{"formula": "HfCrPt6", "sg": "P4/mmm, no. 123", "case": "Zr dopant on a Hf site, 1 out of 4", "xc": "LDA", "density of states within about 0.4 eV of the Fermi energy [states/eV per atom]": 0.870, "spin polarisation near the Fermi level [%]": 55.82, "total magnetization of the cell [μB]": 11.26, "largest local spin magnetic moment μ_spin [μB]": 2.774}
{"formula": "Ag8CuIn5", "sg": "P3m1, no. 156", "case": "Pt dopant on an Ag site (site 2 of 8), Pt doping level: 12.5%", "xc": "r²SCAN+rVV10", "density of states within about 0.4 eV of the Fermi energy [states/eV per atom]": 0.330}
{"formula": "HfNbO4", "sg": "P-421m, no. 113", "case": "neutral vacancy on the Nb sublattice, 24 atoms/cell", "xc": "PBEsol", "remark": "doubtful: a missing or small moment may come from starting with too little spin, or none", "density of states within about 0.4 eV of the Fermi energy [states/eV per atom]": 0.398}
{"formula": "Hf4TaNb3N8", "sg": "Pm", "case": "Zr substituting for Hf (site 3 of 4), 1 in 8", "xc": "HSE06", "density of states within about 0.4 eV of the Fermi energy [states/eV per atom]": 0.180}
{"formula": "YCu6O8Cl", "sg": "Fm-3m, no. 225", "case": "neutral Y self-interstitial, 32 atoms/cell", "xc": "vdW-DF2", "density of states within about 0.4 eV of the Fermi energy [states/eV per atom]": 0.386}
{"formula": "TaMo3CN3", "sg": "P3m1, no. 156", "case": "Cl dopant on a C site, 1 out of 4", "xc": "rMS-RPBEl", "remark": "doubtful: the average over energy may be far from the value at the Fermi level itself, and can even change the other way", "density of states within about 0.4 eV of the Fermi energy [states/eV per atom]": 0.362}
{"formula": "La4PtNiPd2", "sg": "Pmm2, no. 25", "xc": "SOGGA", "density of states within about 0.4 eV of the Fermi energy [states/eV per atom]": 0.752, "formation energy referenced to the Pmm2 phases of La4PtPd3 and La4PtNi3 [meV atom⁻¹]": 6.629}
{"formula": "ω-tungsten diboride", "case": "Ir dopant on a W site, 1 out of 16", "xc": "vdW-DF-cx", "density of states within about 0.4 eV of the Fermi energy [states/eV per atom]": 0.277}
{"formula": "ScZrNi4Al2", "sg": "P-6m2, no. 187", "case": "Ga dopant on an Al site, Ga doping level: 25%", "xc": "r2SCAN", "remark": "doubtful: differences from other cells or methods may come from unequal k-meshes, smearings or other settings", "density of states within about 0.4 eV of the Fermi energy [states/eV per atom]": 0.616}
{"formula": "CaCo3B2", "sg": "P6/mmm, no. 191", "xc": "LDA", "density of states within about 0.4 eV of the Fermi energy [states/eV per atom]": 0.521}
{"formula": "Cd4SnS3Te2", "sg": "Cm", "case": "neutral Cd vacancy (site 2 of 4), 30-atom cell", "xc": "HSE06", "density of states within about 0.4 eV of the Fermi energy [states/eV per atom]": 0.159}
{"formula": "Mg2Ti3AlS8", "sg": "R-3m, no. 166", "case": "Au dopant on a Mg site, 1 out of 4", "xc": "MS1", "density of states within about 0.4 eV of the Fermi energy [states/eV per atom]": 0.256, "spin polarisation near the Fermi level [%]": 96.14, "total magnetization of the cell [μB]": 4.999, "largest local spin magnetic moment μ_spin [μB]": 0.844}
{"formula": "ordered Sr0.25Ca0.75Pt2", "sg": "Cm, no. 8", "xc": "optB88-vdW", "density of states within about 0.4 eV of the Fermi energy [states/eV per atom]": 0.570}
{"formula": "Sc4Ir3Ag", "sg": "R-3m, no. 166", "case": "neutral vacancy on the Sc sublattice (next to 3 Ag, 5 Ir and 6 Sc), 32 atoms/cell", "xc": "r2SCAN", "density of states within about 0.4 eV of the Fermi energy [states/eV per atom]": 0.462}
{"formula": "Fe3Co4", "sg": "R-3m, no. 166", "xc": "PBEsol", "density of states within about 0.4 eV of the Fermi energy [states/eV per atom]": 0.855, "spin polarisation near the Fermi level [%]": -55.29, "largest local spin magnetic moment μ_spin [μB]": 2.732}
{"formula": "Ba4Sr5Ir", "sg": "I4/mmm, no. 139", "case": "neutral vacancy on the Ba sublattice, 30 atoms/cell", "xc": "PBEsol", "density of states within about 0.4 eV of the Fermi energy [states/eV per atom]": 1.165}